[HSE06] (101̄1)-oriented Pd₃Pt₃Rh surface [R3̄], 11.4 Å film (remark: doubtful: it includes the strain energy of another functional's geometry): surface energy σ = 2.12 J/m^2
[r2SCAN] (110)-oriented MoNbTaW surface [F4̄3m], 6.8 Å film: electron work function = 4.74 eV
[HSE06] GaSeTe [P1]: calculated band gap = 1.48 eV
[HSE06] CCuNb₂S₂ [P3m1], Sn incorporated on the Nb sublattice (Sn_Nb) (3-fold site), 1 in 8: mean density of states in a window of roughly ±0.4 eV centred on E_F = 0.156 states/eV per atom